DFT-r2SCAN predicts that Sr₂Pt₇AlAs₃ (#119) has a resistivity times mean free path along worst axis of 124 ×10⁻¹⁶ Ω m².

r²SCAN+U gives Cr₂PaNpO₈ (#5) an energy above hull of 80 meV/atom and a density of 8.28 g/cm³.